First-principles data

formula & symmetry & functional & result \\
\hline
Ca2CoScO6 & P21/c & r2SCAN+U & maximum integrated spin magnetization within an atomic sphere 1.65 Bohr magnetons; energy of the lowest competing magnetic order relative to the lowest altermagnetic order -1.6 meV per magnetic atom \\
monoclinic Ca2TaWO6 & P21/c, monoclinic & r2SCAN+U & maximum integrated spin magnetization within an atomic sphere 1.43 Bohr magnetons; energy of the lowest competing magnetic order relative to the lowest altermagnetic order -0.6 meV per magnetic atom \\
tetragonal Co4PtGa5 & P4/mmm, tetragonal & r²SCAN & maximum integrated spin magnetization within an atomic sphere 0.94 Bohr magnetons \\
monoclinic ZrCrZn11 & C2/m, monoclinic & r²SCAN & maximum integrated spin magnetization within an atomic sphere 3.25 Bohr magnetons \\
Y2Cr2O7 & C2/m & r2SCAN+U & maximum integrated spin magnetization within an atomic sphere 1.50 Bohr magnetons \\
monoclinic SrLaZnRuO6 & Pc, monoclinic & r²SCAN & maximum integrated spin magnetization within an atomic sphere 1.55 Bohr magnetons; energy of the lowest competing magnetic order relative to the lowest altermagnetic order -2.4 meV per magnetic atom \\
orthorhombic LaFe4Al & Cmmm, orthorhombic & r²SCAN & maximum integrated spin magnetization within an atomic sphere 2.67 Bohr magnetons; energy of the lowest competing magnetic order relative to the lowest altermagnetic order -234 meV per magnetic atom \\
Sr6RhRu2O12 & C2/m & r²SCAN & maximum integrated spin magnetization within an atomic sphere 1.16 Bohr magnetons \\
hexagonal Sc3Co2RuSn3 & P-62m, hexagonal & r²SCAN & maximum integrated spin magnetization within an atomic sphere 1.27 Bohr magnetons; energy of the lowest competing magnetic order relative to the lowest altermagnetic order -4.5 meV per magnetic atom \\
orthorhombic Fe5NiIr6 & Cmmm, orthorhombic & r²SCAN & maximum integrated spin magnetization within an atomic sphere 3.35 Bohr magnetons \\
PuNi2Si2 & I4/mmm & r²SCAN & maximum integrated spin magnetization within an atomic sphere 4.80 Bohr magnetons \\
orthorhombic Na2TlGdO4 & Fmmm, orthorhombic & r²SCAN & maximum integrated spin magnetization within an atomic sphere 6.83 Bohr magnetons \\
FrK2CoO2 & I4/mmm & r²SCAN & maximum integrated spin magnetization within an atomic sphere 1.69 Bohr magnetons \\
monoclinic CaAgGe2O6 & C2/c, monoclinic & r²SCAN & maximum integrated spin magnetization within an atomic sphere 0.42 Bohr magnetons \\
K2UZr2Te6 & C2/m & r2SCAN+rVV10 & maximum integrated spin magnetization within an atomic sphere 2.58 Bohr magnetons \\
tetragonal Sc3MnZn2 & P4/mmm, tetragonal & r²SCAN & maximum integrated spin magnetization within an atomic sphere 3.87 Bohr magnetons \\
tetragonal RbK2Cu2Cl7 & I4/mmm, tetragonal & r2SCAN+U+rVV10 & maximum integrated spin magnetization within an atomic sphere 0.48 Bohr magnetons \\
monoclinic V3(PO4)2 & P21/c, monoclinic & r2SCAN+U & maximum integrated spin magnetization within an atomic sphere 2.30 Bohr magnetons; energy of the lowest competing magnetic order relative to the lowest altermagnetic order -7.9 meV per magnetic atom \\
tetragonal Cr3Rh4Ge & I4/mmm, tetragonal & r²SCAN & maximum integrated spin magnetization within an atomic sphere 2.93 Bohr magnetons \\
TiMn6Al6 & Imm2 & r²SCAN & maximum integrated spin magnetization within an atomic sphere 2.96 Bohr magnetons; energy of the lowest competing magnetic order relative to the lowest altermagnetic order -58 meV per magnetic atom \\
monoclinic MgMnTe4 & P21/c, monoclinic & r2SCAN+rVV10 & maximum integrated spin magnetization within an atomic sphere 4.40 Bohr magnetons; average spin splitting in the highest 1 eV of occupied states 0.051 eV; avg. spin splitting (CBM to CBM + 1 eV) 0.075 eV; energy of the lowest competing magnetic order relative to the lowest altermagnetic order 0.3 meV per magnetic atom \\
triclinic FrNi(SeO4)2 & P-1, triclinic & r2SCAN+U & maximum integrated spin magnetization within an atomic sphere 1.12 Bohr magnetons \\
monoclinic Cu2ZnTeO6 & C2/c, monoclinic & r2SCAN+U & maximum integrated spin magnetization within an atomic sphere 0.68 Bohr magnetons; average spin splitting in the highest 1 eV of occupied states 0.050 eV; avg. spin splitting (CBM to CBM + 1 eV) 0.060 eV; energy of the lowest competing magnetic order relative to the lowest altermagnetic order 0.0 meV per magnetic atom \\
trigonal SrMnPtO6 & P312, trigonal & r²SCAN & maximum integrated spin magnetization within an atomic sphere 2.29 Bohr magnetons \\